Simulation summary

Task: estimate the PET-OMat-S (machine-learned potential) result for BaTiN2 in P4/nmm.
Answer: bulk modulus B 96 GPa

Task: estimate the LDA result for orthorhombic Ga2Al2P3Sb in No. 35.
Answer: bulk modulus B 78 GPa

Q: What does SevenNet-l3i5 (machine-learned potential) give for tetragonal ZrNi2Cu in No. 119?
A: The bulk modulus B is 165 GPa.

Task: estimate the PET-OMAD-S (machine-learned potential) result for tetragonal TiCuAl6 in No. 123.
Answer: bulk modulus B 91 GPa

Q: What does GGA-PBEsol give for orthorhombic HfZr2Co3Zn3In3 in No. 44?
A: The bulk modulus B is 140 GPa.

Task: estimate the GGA-PBEsol result for rhombohedral CdZnGa4O8 in No. 160.
Answer: bulk modulus B 176 GPa

Q: What does PET-OMAD-S+D3(BJ) (machine-learned potential) give for tetragonal CsKSe in No. 129?
A: The bulk modulus B is 18 GPa.

Q: What does r²SCAN give for monoclinic ZrSe2 in No. 12?
A: The bulk modulus B is 44 GPa.

Q: What does SevenNet-l3i5 (machine-learned potential) give for orthorhombic VNiSi in No. 74?
A: The bulk modulus B is 237 GPa.

Q: What does MACE-MPA-0 (machine-learned potential) give for YInS2 in R3m?
A: The bulk modulus B is 29 GPa.

Q: What does SevenNet-0+D3(BJ) (machine-learned potential) give for Al3InO4Cl4 in Fmm2?
A: The bulk modulus B is 40 GPa.

Task: estimate the GGA-PBEsol result for cubic CaIn2Se4 in No. 227.
Answer: bulk modulus B 52 GPa

Task: estimate the GGA-PBEsol result for tetragonal Pd5SbGe in No. 123.
Answer: bulk modulus B 173 GPa

Q: What does SevenNet-l3i5 (machine-learned potential) give for triclinic Ba3Hf3Sb2P4 in No. 2?
A: The bulk modulus B is 64 GPa.

Q: What does MACE-MPA-0 (machine-learned potential) give for tetragonal TaWCo6 in No. 123?
A: The bulk modulus B is 244 GPa.

Task: estimate the r²SCAN result for orthorhombic HfPb2GeO8 in No. 35.
Answer: bulk modulus B 189 GPa